Within r2SCAN meta-GGA, In4MgMnSSe7 in Cm is found to have a theoretical band gap of 0.0 eV.
K2O5S2 (0 1 0) in P21/m (t_film = 9.2 Å) was studied in HISS, where its theoretical lowest direct band-gap energy E_dir equals 5.145 eV.